Calculated properties

La₆AsP₅ in C2/m by r²SCAN+rVV10 -> mean net atomic charge of La from Bader analysis 1.71 e, mean net atomic charge of As from Bader analysis -1.65 e, mean net atomic charge of P from Bader analysis -1.72 e
strontium iridium oxide SrIrO₃ in C2/c by DFT-r2SCAN -> mean net atomic charge of Sr from Bader analysis 1.63 e, mean net atomic charge of Ir from Bader analysis 1.74 e, mean net atomic charge of O from Bader analysis -1.12 e
La-Cu-Zn compound La₃Cu₂Zn in P4/mmm by DFT-r2SCAN -> mean net atomic charge of La from Bader analysis 1.18 e, mean net atomic charge of Cu from Bader analysis -1.22 e, mean net atomic charge of Zn from Bader analysis -1.11 e
Pd-Ag compound Pd₃Ag₅ in Cmmm by DFT-r2SCAN -> mean net atomic charge of Pd from Bader analysis -0.17 e, mean net atomic charge of Ag from Bader analysis 0.10 e
cesium cerium actinium sulfide Cs₂CeAc₂S₆ in C2/m by r²SCAN+rVV10 -> mean net atomic charge of Cs from Bader analysis 0.82 e, mean net atomic charge of Ce from Bader analysis 1.99 e, mean net atomic charge of Ac from Bader analysis 2.07 e, mean net atomic charge of S from Bader analysis -1.29 e
Ti3Pt4 in R-3 by DFT-r2SCAN -> mean net atomic charge of Ti from Bader analysis 1.63 e, mean net atomic charge of Pt from Bader analysis -1.22 e
Y4Ag3In in R-3m by DFT-r2SCAN -> mean net atomic charge of Y from Bader analysis 1.57 e, mean net atomic charge of Ag from Bader analysis -1.58 e, mean net atomic charge of In from Bader analysis -1.56 e
Hg₃H₂As₂O₈ in C2/c by r²SCAN+rVV10 -> mean net atomic charge of Hg from Bader analysis 0.84 e, mean net atomic charge of H from Bader analysis 0.66 e, mean net atomic charge of As from Bader analysis 2.82 e, mean net atomic charge of O from Bader analysis -1.18 e